{"formula": "amorphous oxide of In and Ga in the atomic ratio 1:5", "case": "O atom (bonded to 3 Ga; 3.06 Å from the defect) at an O vacancy (charge +2; the missing O was bonded to 1 In and 2 Ga; nearest metals Ga at 1.9 Å, In at 2.2 Å, Ga at 2.3 Å, Ga at 3.2 Å and Ga at 3.3 Å)", "xc": "r²SCAN", "remark": "such values missed their lab check; a learned potential made the glass", "¹⁷O NMR quadrupolar coupling parameter C_Q [MHz]": 5.44, "EFG tensor asymmetry": 0.72}
{"formula": "fluorinated wurtzite ZnO(10-10) with 11.9 F per nm²", "case": "Ti atom (in Cl3Ti; bonded to 3 Cl, and to O and F of the surface) of reacted TiCl4 (split into Cl3Ti (on F, O and Zn) and Cl (on Zn)), 0.75 nm⁻² coverage", "xc": "PBEsol ΔSCF on r2SCAN+rVV10 geometries", "remark": "not checked against measurements; the surface is metastable, as it has a lower form; other products may be lower; less sure, as electrons probably drifted into a level that the hole pulls down; less sure for a transition metal in a compound", "EB(Ti 2p3/2) − EB(Ti 2p3/2 of Ti bonded to 4 Cl in gas-phase TiCl4) [eV]": -0.24}
{"formula": "single Ge vacancy in the near-interface region of GeO2 on (001)-oriented Ge", "case": "8.4 Å from interface 2 into the Ge, bonded to 4 Ge atoms", "xc": "HSE", "remark": "one site in one model", "net spin polarization N↑ − N↓ in charge state -2 [μB]": 0.00, "shortest Ge-Ge distance across the vacancy in charge state -2 [angstrom]": 3.05}
{"formula": "bixbyite In2O3", "sg": "Ia-3", "case": "Co on In's site, charge -1, spin 3/2, on the In site with 6 O at a mean 2.19 Å, about C2 symmetry, nucleus: O with 3 In at 2.11 to 2.16 Å and 1 Co at 2.24 Å, 2.24 Å from the atom with the most spin, mean of 2 alike", "xc": "HSE", "¹⁷O HFC principal value Aii (lowest in magnitude) [MHz]": -5.95, "¹⁷O HFC principal value Aii (second largest in magnitude) [MHz]": -5.95, "principal component of A(¹⁷O) with the largest absolute value [MHz]": -13.2, "core spin-polarisation contribution to A_iso(¹⁷O) [MHz]": 1.35}
{"formula": "gas-phase oxidative addition of HI to Pt(PF3)3 to form PtHI(PF3)3", "xc": "PBE0-D3(BJ)//ωB97X-D3(BJ)", "remark": "the same calculation in ωB97M-V missed its lab check on activation energies; a lower saddle may exist; part of the path wasn't followed, so the barrier may be higher", "activation enthalpy ΔH‡ at 298 K relative to separated reactants (singlet pathway) [kJ/mol]": -20.4}
{"formula": "amorphous HfO2 on an amorphous Al2O3 substrate", "case": "Al atom (bonded to 5 O at 1.71 to 2.08 Å; 3.2 Å from the defect's centre; 0.8 Å into the amorphous Al2O3 from the interface) at an O vacancy (charge +2; 0.1 Å into the amorphous Al2O3 from the interface) in a stack", "xc": "r2SCAN ΔSCF on HSE06 geometries", "remark": "atoms' shifts narrowly missed their lab check; one small model of the interface; includes a wider rearrangement of the stack; atoms move off their sites; a lower structure may be missing; the frozen core made Al's shifts 12% off in test molecules", "Al 2p core-level shift relative to the same atom in the defect-free structure [eV]": 0.29}
{"formula": "wurtzite GaN", "sg": "P63mc", "case": "Mn on Ga's site next to Zn on Ga's site, charge -1, spin 2, about Cs symmetry", "xc": "HSE", "net unpaired spin on all gallium atoms combined [electrons]": 0.10, "net unpaired spin on all manganese atoms combined [electrons]": 3.84, "net unpaired spin on all nitrogen atoms combined [electrons]": 0.06, "net unpaired spin on all zinc atoms combined [electrons]": 0.00}
{"formula": "initially bare HfN(100), after adsorbing 14.7 F per nm²", "case": "0.81 nm² cell", "xc": "rev-vdW-DF2//r2SCAN+rVV10", "remark": "a rebuilt layer, which a real surface needn't reach; r2SCAN+rVV10's magnetism here may be an artefact", "electronic work function [eV]": 5.92, "work-function difference, modified minus unmodified surface [eV]": 3.09}
{"formula": "cubic diamond (C)", "case": "substitutional O dopant paired with a substitutional Be dopant, spin-1/2 center with charge +1, near-Cs symmetry", "xc": "HSE", "net unpaired spin on all beryllium atoms combined [electrons]": 0.11, "net unpaired spin on all carbon atoms combined [electrons]": 0.88, "net unpaired spin on all oxygen atoms combined [electrons]": 0.01}
{"formula": "the reaction RhCl(CO)2* → Rh(CO)2* + Cl* on Rh(111) precovered with 5.0 C2H5 per nm²", "case": "1.01 nm² cell", "xc": "r2SCAN+rVV10//rev-vdW-DF2", "remark": "the same calculation in rev-vdW-DF2 missed its lab check on clean surfaces' barriers; the layer rearranges into a higher form than its reference, and a lower one may exist; the slab's lower magnetic state isn't used", "activation energy from the adsorbed reactant [eV]": 0.15}
{"formula": "Si0.5Ge0.5(100)-(2×1), with one Cl on each dimer atom", "case": "etch step H(g) → H (on its neighbour Si), with the surface's Ge-Si parted (the first reaction of H• near the Ge-Si dimer bond of (*Si)2(*SiCl)GeCl), near the site: one Si atom starts bonded to Cl at 2.04, Ge at 2.38, Ge at 2.39, Ge at 2.46 Å, 1.22 nm² cell", "xc": "r2SCAN+rVV10", "remark": "this method missed its lab check on barriers; another bond may react more easily; no saddle was found; one random arrangement of the alloy; semilocal DFT tends to lower or remove radicals' barriers", "activation barrier relative to the initial state [eV]": 0.00}
{"formula": "reaction in which HO2⁻ in water oxidizes the silicon–silicon bond of the Si model cluster SiF3-SiH2SiH3", "case": "stepwise oxidation mechanism, 3 additional explicit waters, etchant concentration 1 mol/L", "xc": "r2SCAN-D4/SMD//B3LYP-D4", "remark": "this method missed its lab check", "ΔG of the reactant complex vs. separated reactants (25 °C) [kJ/mol]": 17.1, "free energy of intermediate 1 (adduct) at 25 °C with respect to the separated reactants [kJ/mol]": -65.0, "Gibbs free energy of TS2 (Si–O bond formation and 3 H transfers) relative to the separated reactants at 25 °C [kJ/mol]": -18.9, "Gibbs free energy of the second intermediate (adduct) relative to the separated reactants at 25 °C [kJ/mol]": -40.3, "free energy at 25 °C of the third activated complex (cleavage of the Si-O bond) with the separated reactants taken as zero [kJ/mol]": -38.5, "relative Gibbs energy of intermediate 3 (adduct, 25 °C, separated reactants = 0) [kJ/mol]": -64.3}